DFT results

gaseous CuF⁺, doublet, cation of: copper monofluoride
functional: ωB97X-D3(BJ)
zero point energy (ZPE): 0.042 eV
harmonic frequency ω$_e$: 685 cm-1